Simulation summary

Task: estimate the r2SCAN meta-GGA result for Ba3SnS4 (Pm-3m, no. 221).
Answer: calculated Eg 1.15 eV